DFT results

HSE run on Rb3VO4 (space group Cc, no. 9) finished: theoretical min. direct gap = 5.63 eV
HSE run on Li3Lu3Te2O12 (space group P1) finished: theoretical min. direct gap = 5.60 eV, mass density = 7.29 g cm⁻³
r²SCAN run on Sr2CoReO6 (space group I4/m, no. 87) finished: theoretical min. direct gap = 0.19 eV
HSE run on WMo3O12 (space group Cm, no. 8) finished: theoretical min. direct gap = 3.08 eV